At the DFT (PBEsol) level, diffusion of silicon-site arsenic via silicon vacancies in fluorite-type NiSi<sub>2</sub> (path: the lowest for long-range travel) (remark: not checked against measurements) shows an E<sub>mig</sub> of 1.32 eV, a migration volume (positive if pressure raises the barrier) of 2.5 Å^3, a dE_m/dε for in-plane biaxial strain, (001) plane (ε > 0 in tension, min. over orientations) of -38 meV/%, a dE_m/dε for in-plane biaxial strain, (001) plane (ε > 0 in tension, max. over orientations) of 21 meV/%, a (∂E<sub>m</sub>/∂ε)_min over orientations, uniaxial stress along [100], tension positive of -24 meV/% and a (∂E<sub>m</sub>/∂ε)_max over orientations, uniaxial stress along [100], tension positive of 10 meV/%.

According to DFT-LDA, wurtzite Al<sub>0.75</sub>Sc<sub>0.25</sub>N doped with Si (18.8% of cation sites), charge-compensated by cation vacancies (6.25% of cation sites) (zero stress, one Al<sub>24</sub>Sc<sub>12</sub>Si<sub>9</sub>N<sub>48</sub> special quasirandom structure (SQS), single-domain) (remark: not checked against measurements) has a C<sub>11</sub> of 306 GPa, a C<sub>12</sub> of 151 GPa, a C<sub>13</sub> of 117 GPa, a C<sub>33</sub> of 190 GPa and a C<sub>44</sub> of 103 GPa.

At the hybrid DFT (HSE06) level, the V<sub>O</sub> defect in monoclinic Ga<sub>2</sub>O<sub>3</sub> (charge +1, spin 1/2, on the O site with 3 Ga at a mean 1.91 Å, about Cs symmetry, nucleus: Ga with 5 O at 1.90 to 2.03 Å, 3.49 Å from the atom with the most spin, mean of 2 alike) (remark: this charge is never the stable one; the isotropic part lacks core polarization) shows a ⁶⁹Ga isotropic hyperfine coupling of 89.3 MHz and a ⁶⁹Ga anisotropic hyperfine parameter b (A∥ = a + 2b) of 7.46 MHz.

According to ωB97X-D3(BJ), the reactant adduct in the vapor-phase ligand-exchange step MoBr<sub>4</sub> + Al(CH<sub>3</sub>)<sub>2</sub>Cl → MoBr<sub>3</sub>Cl + Al(CH<sub>3</sub>)<sub>2</sub>Br (multiplicity = 3) has an Al–Br distance (bond formed in the reaction) of 2.46 Å and a Mayer bond order of the Al–Br bond formed in the reaction of 0.47.

According to HSE06 on r²SCAN geometries, the 24 In atoms in amorphous InGaZnO4 of low density (5.53 g/cm³) (defect-free, quenched sample 4) (remark: such values missed their lab check, which had only other elements; a learned potential made the glass) has a mean absolute ¹¹⁵In quadrupolar coupling constant C_Q over all sites of 239 MHz, an average absolute nuclear quadrupole coupling constant (C_Q) of ¹¹⁵In for the 16 sites with 5-fold oxygen coordination of 248 MHz and an average absolute nuclear quadrupole coupling constant (C_Q) of ¹¹⁵In for the 8 sites with 6-fold oxygen coordination of 222 MHz.

According to r²SCAN on r²SCAN+rVV10 geometries, a C atom (bonded to O and Cr, and to Si of the surface) of intact adsorbed Cr(CO)6 on bare Si(100) in the p(2×2) buckled-dimer reconstruction (adsorbed at an areal density of 0.85/nm²) (remark: less sure, as electrons probably drifted into a level that the hole pulls down) has a q<sub>Bader</sub>(C) with the core hole (hole charge included) of -0.53 e and a Bader electrons gained by the adsorbate upon core-hole creation (overestimates the charge transfer) of 0.44.

According to r²SCAN+rVV10//rev-vdW-DF2, the elementary step CH<sub>3</sub>C(CH)CH<sub>3</sub>* + * → CH<sub>3</sub>C(C)CH<sub>3</sub>* + H* on Mo(110) (remark: the same calculation in rev-vdW-DF2 missed its lab check) has an E<sub>a</sub> from the adsorbed reactant of 0.46 eV.

At the DFT (r2SCAN) level, the Rh (fcc) symmetric tilt GB (Σ83, plane (735), axis [11-2]) shows a r<sub>void</sub>,max (void center to nearest nucleus) of 2.19 Å.

At the r²SCAN-D4//ωB97X-D3(BJ) level, gaseous SCl3 (name: sulfur trichloride) shows an IE_ad of 8.16 eV.

At the HSE06 ΔSCF on r²SCAN+rVV10 geometries level, an N atom (bonded to 3 Si, and to Mg of the surface) of intact adsorbed trisilylamine on bare (100) face of MgO (adsorbed at an areal density of 0.71/nm²) (remark: its lab check passed, but had no case like this; at best metastable, as a reacted form is lower) shows a N 1s core ionization energy (relative to the vacuum level of the surface with no adsorbate, calibrated using one experimental peak) of 402.32 eV.

At the r²SCAN+rVV10 level, B<sub>2</sub>H<sub>6</sub>/(2×1)-O/W(110) with half a monolayer of threefold-site O (molecularly adsorbed at 0.88 per nm²) (remark: at best metastable, as a reacted form is lower in r2SCAN+rVV10) shows a shortest bond length between an H atom of the adsorbate and an W atom of the surface of 2.12 Å and a largest change in d(B–H) from the free to the adsorbed molecule of 0.040 Å.

According to DD-PBE0 on HSE06 geometries, the Fe<sub>Ga</sub>–V<sub>N</sub> pair in wurtzite GaN (space group #186) (q = +1, S = 5/2, approximate Cs symmetry) has a total net spin on iron atoms of 4.00 electrons, a total net spin on gallium atoms of 0.25 electrons and a total net spin on nitrogen atoms of 0.74 electrons.

According to HSE06 on r²SCAN geometries, an O atom (bonded to 3 In and 1 Zn; 3.94 Å from the defect) at an O vacancy (charge +2; the missing O was bonded to 2 In and 2 Zn; nearest metals Zn at 2.3 Å, In at 2.5 Å, In at 2.7 Å, Zn at 3.1 Å and Zn at 3.2 Å) in amorphous In-Zn-O with In:Zn = 1:1 (remark: such values missed their lab check; a learned potential made the glass) has a nuclear quadrupole coupling constant C_Q of ¹⁷O of 3.09 MHz.

According to PW6B95-D3(BJ)//ωB97X-D3(BJ), the gas-phase protolysis Rh(Me-amd)(CO)2 + HI → RhI(CO)2 + HMe-amd (HMe-amd: N,N'-dimethylacetamidine, Me-amd: N,N'-dimethylacetamidinate) (remark: the same calculation in ωB97M-V missed its lab check on transition metals' reaction enthalpies) has an enthalpy of reaction at 298 K of 10.1 kJ mol⁻¹.

According to PBE0-D3(BJ), gaseous GaI3 has a dipole moment of the molecule, μ of 0.00 D, an E(HOMO) of -7.79 eV, a calculated E<sub>LUMO</sub> − E<sub>HOMO</sub> of 5.17 eV, a ZPVE of 5.7 kJ mol⁻¹, an entropy at 298 K and standard pressure of 375 J/(mol K) and a harmonic frequency of the mode with the highest IR intensity of 287 cm-1.

At the r²SCAN-D4//PBE0-D3(BJ) level, the gas-phase reaction AlCl2(SH) → AlCl2 + SH (remark: not checked against measurements) shows a bond dissociation enthalpy, ΔH_298 of 377.5 kJ mol⁻¹.

According to rev-vdW-DF2, the band of the umbrella of CH3 bonded to Si (2 modes per cell) at the reacting site after the step O-H* + SiMe2(NMe2)2 → O-SiMe2(NMe2)* + HNMe2 on hydroxylated α-Al2O3(0001), with 15.3 bridging OH per nm² (1.4 nm² cell) (remark: such values missed their lab check in r2SCAN+rVV10; the product may have lower forms) has an intensity-weighted band center in the harmonic approximation of 1218 cm-1.

At the HSE06 on r²SCAN geometries level, an O atom (bonded to 4 In at 2.11 to 2.38 Å) in amorphous In-Zn-O with In:Zn = 5:1 (non-defective cell, melt-quench realization 1) (remark: such values missed their lab check; a learned potential made the glass) shows a nuclear quadrupole coupling constant C_Q of ¹⁷O of -2.33 MHz.

According to r²SCAN+rVV10, Mg and Mo co-doped wurtzite GaN (6.25% and 2.08% of cation sites, respectively) (fully relaxed, single Ga<sub>44</sub>Mg<sub>3</sub>MoN<sub>48</sub> SQS) has a mean atomic charge of Ga from Bader analysis of 1.66 e, a mean atomic charge of Mg from Bader analysis of 1.70 e, a mean atomic charge of Mo from Bader analysis of 2.26 e and a mean atomic charge of N from Bader analysis of -1.68 e.

At the rev-vdW-DF2 level, the reaction ring-C6* → chain-C6* on Al/Rh-terminated RhAl(110) (chain-C6: a chain of bare carbon atoms, ring-C6: a ring of bare carbon atoms) (remark: not checked against measurements) shows a ΔE of reaction with adsorbates at infinite separation of -1.38 eV.

According to ωB97M(2)//PBE0-D3(BJ), the gas-phase reaction Zn(NMe2)2 → ZnH(NMe2) + MeN=CH2 (remark: not checked against measurements) has a ΔH‡_298K for a single step of 179.6 kJ mol⁻¹.

At the r²SCAN ΔSCF on HSE06 geometries level, an O atom (bonded to 2 Al at 1.69 to 1.74 Å with an angle of 143°; 1.6 Å into the amorphous Al2O3 from the interface) in a stack of In-terminated InAs(001) capped with Al<sub>2</sub>O<sub>3</sub> (remark: atoms' shifts narrowly missed their lab check; one small model of the interface) shows an O 1s binding energy shift relative to the average inside the amorphous Al<sub>2</sub>O<sub>3</sub> of -1.45 eV.

According to DD-r²SCAN, the Ir<sub>Zr</sub> defect in monoclinic O<sub>2</sub>Zr (charge-state-specific ground-state geometry) (remark: the spin is unsure; not checked against measurements) has an ε(+/0) − E<sub>v</sub> of 2.07 eV, a pressure coefficient of the (+1/0) charge transition level with respect to the valence band edge of 1 meV/GPa and a d[E<sub>C</sub> − ε(+1/0)]/dP of 0 meV/GPa.

According to DFT (r2SCAN), a Zn atom (bonded to 3 O; 2.77 Å from the defect) at interstitial H (charge +1; as a hydroxyl; nearest metals Zn at 2.4 Å, Zn at 2.4 Å, Zn at 2.6 Å, Zn at 2.8 Å and Zn at 2.8 Å) in amorphous Ga-Zn oxide (Ga:Zn = 1:5) (remark: such values missed their lab check; a learned potential made the glass; includes a lasting rearrangement of the glass) has a ⁶⁷Zn quadrupole coupling constant (C_Q) of 55.2 MHz and an EFG tensor asymmetry of 0.32.